compound	space group	theory	result	observed
AlPO4	I-43m	r2SCAN meta-GGA	density 1.61 g/cm³; decomposition energy (negative if stable) 26 meV/atom; cohesive energy 5.89 eV/atom	AlPO4 (berlinite, P3121): density = 2.64 g/cm³ (natural crystal)
LaOs3BeB	P63/mmc	r2SCAN meta-GGA	density 14.10 g/cm³; cohesive energy 6.51 eV/atom; Fermi-level density of states 0.78 per eV per atom	-
wurtzite ZnS	P63mc	r²SCAN+rVV10	density 4.18 g/cm³; decomposition energy (negative if stable) -568 meV/atom; cohesive energy 3.35 eV/atom	density = 4.09 g/cm³ (wurtzite 2H, X-ray density); ZnS (phase not stated): cohesive energy = 3.18 eV per atom (printed per chemical bond, four bonds per atom pair)
Y2FeCo3	P63/mmc	DFT (PBE)	density 7.22 g/cm³; cohesive energy 4.88 eV/atom; Fermi-level density of states 1.32 per eV per atom	-